First-principles data

r2SCAN run on ZrNb3N6 (P21/m), face: (3 0 -1) finished: minimum surface energy among terminations of the (30−1) plane = 1.15 J/m², electron work function ϕ of the (30−1) facet in its energetically favoured termination = 4.59 eV